Simulation summary

DFT-r2SCAN predicts that Y6Al5InO18 [Cm] has a formation enthalpy of -3.44 eV/atom.